Within r²SCAN+rVV10, niobium triselenide (space group P21/m, No. 11) is found to have an average interband contribution to Im(ε) in the 800–2500 nm range of 7.9.
CdInSbTe (space group R3m) was studied in hybrid DFT (HSE06), where its theoretical band gap equals 0.82 eV.